Calculated properties

* tetragonal Zn5Ni3Co2 in P4mm, No. 99: r²SCAN volume 11.8 Å³ per atom
* CaFe2O4-type TiFeLiO4: r²SCAN+U volume 10.1 Å³ per atom